formula & symmetry & system & theory & remark & result \\
\hline
Ta & Im-3m & substitutional Au on the Ta site at the 1/2⟨111⟩ 71° mixed dislocation, dislocation with b = 1/2⟨111⟩ lying along ⟨111⟩ in the (110) slip plane, defect–image distance 8.5 Å along the line & RPBE on PBEsol geometries & the same calculation in r2SCAN missed its lab check & E_b to the dislocation, positive if attractive 0.20 eV \\
gallium antimonide (GaSb) & F-43m & Cu_i at the 30° Sb-core Shockley partial, Burgers vector 1/6⟨112⟩, line along ⟨110⟩, glide plane (111), core structure: glide set, with its core atoms paired along the line, one defect per 17.3 Å of line & r2SCAN & this method missed its lab check in Si; includes the potential of a charged line, which depends on the cell & dislocation binding energy for a Fermi level 0.09 eV above the valence band maximum, positive if attractive 0.66 eV; dislocation binding energy for a Fermi level 0.36 eV above the valence band maximum, positive if attractive 1.20 eV \\
AlN & P63mc & S on N's site at the perfect basal screw dislocation, Burgers vector 1/3⟨11-20⟩, line along ⟨11-20⟩, core structure: shuffle set, in the middle of a six-membered ring, one defect per 12.4 Å of line & r2SCAN & this method missed its lab check in Si & dislocation binding energy for a Fermi level 0.28 eV above the valence band maximum, positive if attractive 1.23 eV; dislocation binding energy for a Fermi level 4.6 eV above the valence band maximum, positive if attractive 2.40 eV \\
gallium nitride (GaN) & P63mc & Se substituting for N at an a-type threading edge dislocation (TED), Burgers vector 1/3⟨11-20⟩, line along [0001], glide plane (1-100), core structure: 8 ring, one defect per 10.4 Å of line & r2SCAN & this method missed its lab check in Si; the clean core has a lower form, which was corrected for; the core shifts or is rebuilt, so it depends on the defects' spacing & dislocation binding energy for a Fermi level 0.5 eV above the valence band maximum, positive if attractive 2.86 eV; dislocation binding energy for a Fermi level 2.03 eV above the valence band maximum, positive if attractive 3.88 eV \\
Nb & Im-3m & Ir on Nb's site at the 1/2⟨111⟩ screw dislocation, Burgers vector 1/2⟨111⟩, line along ⟨111⟩, one defect per 8.5 Å of line & r2SCAN on PBEsol geometries & this method missed its lab check in other metals; only the best place tried, as it's hardly bound or is repelled & E_b to the dislocation, positive if attractive -0.07 eV \\
SiC & P63mc & C-site F impurity at the basal 90° Shockley partial dislocation with Si core, 4H polytype, Burgers vector 1/3⟨1-100⟩, line along ⟨11-20⟩, glide plane (0001), core structure: glide set, with the single-period reconstruction, one defect per 12.3 Å of line & r2SCAN & this method missed its lab check in Si; the clean core has a lower form, which was corrected for & E_b to the dislocation (q = +1, E_b > 0 attractive) 2.25 eV; E_b to the dislocation (q = 0, E_b > 0 attractive) 2.95 eV; E_b to the dislocation (q = -1, E_b > 0 attractive) 3.73 eV \\
Si & Fd-3m & Ca_i at the Lomer dislocation, Burgers vector 1/2⟨110⟩, line along ⟨110⟩, glide plane (001), core structure: 5/7 ring, one defect per 15.4 Å of line & r2SCAN & this method missed its lab check; the crystal between the cell's cores is strongly sheared & dislocation binding energy for a Fermi level 0.21 eV above the valence band maximum, positive if attractive 2.53 eV; dislocation binding energy for a Fermi level 0.54 eV above the valence band maximum, positive if attractive 2.71 eV \\
indium phosphide (InP) & F-43m & Si_P substitutional defect at a 30° Shockley partial with In core, Burgers vector 1/6⟨112⟩, line along ⟨110⟩, glide plane (111), core structure: glide set, with its core atoms paired along the line, one defect per 16.7 Å of line & r2SCAN & this method missed its lab check in Si; includes the potential of a charged line, which depends on the cell & defect–dislocation binding energy (>0 attractive), Fermi level 65% up the band gap, core charge +1, bulk charge -1 0.43 eV; E_b to the dislocation (q = -1, E_b > 0 attractive) 0.15 eV \\
gallium phosphide (GaP) & F-43m & Si_P substitutional defect at a 90° Shockley partial with Ga core, Burgers vector 1/6⟨112⟩, line along ⟨110⟩, glide plane (111), core structure: glide set, with the double-period reconstruction, one defect per 15.4 Å of line & r2SCAN & this method missed its lab check in Si & E_b to the dislocation (q = 0, E_b > 0 attractive) 0.77 eV \\
Ag & Fm-3m & B_i at the pure edge dislocation, b = (1/2)⟨110⟩,, dislocation with b = 1/2⟨110⟩ lying along ⟨112⟩ in the (111) slip plane, defect–image distance 9.9 Å along the line & RPBE on PBEsol geometries & the same calculation in r2SCAN missed its lab check & E_b to the dislocation, positive if attractive 0.20 eV \\
GaAs & F-43m & interstitial O at the As core of the perfect 60° dislocation, Burgers vector 1/2⟨110⟩, line along ⟨110⟩, glide plane (111), core structure: glide set, with a 5/7 ring and a single period, one defect per 16.0 Å of line & HSE06 on r2SCAN geometries & the same calculation in r2SCAN missed its lab check in Si & dislocation binding energy for a Fermi level 0.17 eV above the valence band maximum, positive if attractive 2.07 eV; dislocation binding energy for a Fermi level 1.08 eV above the valence band maximum, positive if attractive 1.07 eV \\
Ge & Fd-3m & Cu substituting for Ge at an undissociated screw dislocation, Burgers vector 1/2⟨110⟩, line along ⟨110⟩, core structure: glide set, reconstructed with a double period, one defect per 16.1 Å of line & r2SCAN & this method missed its lab check in Si & dislocation binding energy for a Fermi level 0.05 eV above the valence band maximum, positive if attractive 1.00 eV; dislocation binding energy for a Fermi level 0.15 eV above the valence band maximum, positive if attractive 0.99 eV \\